Simulation summary

crystal & system & method & remark & core-level Pt 4f binding-energy shift (relative to the mean line inside the electrode) [eV] & initial-state part of the Pt 4f shift (relative to the mean line inside the electrode) [eV] & final-state (screening) part of the Pt 4f shift (relative to the mean line inside the electrode) [eV] \\
\hline
Pt(111)/a-Al2O3/Pt(111) & Pt atom (bonded to 9 Pt at 2.70 to 2.84 Å and 2 Al at 2.83 to 2.96 Å; in the electrode's outer plane) in a stack & PBEsol ΔSCF on r²SCAN geometries & atoms' shifts narrowly missed their lab check; one small model of the interface & -0.07 & -0.28 & 0.21 \\
monoclinic HfO2(010) between Pt(111) electrodes & Pt atom (bonded to 9 Pt at 2.69 to 3.02 Å and 2 Hf at 3.13 to 3.29 Å; 0.3 Å outside the electrode's outer plane) in a stack & PBEsol ΔSCF on r²SCAN geometries & atoms' shifts narrowly missed their lab check; one small model of the interface & -0.19 & -0.53 & 0.34 \\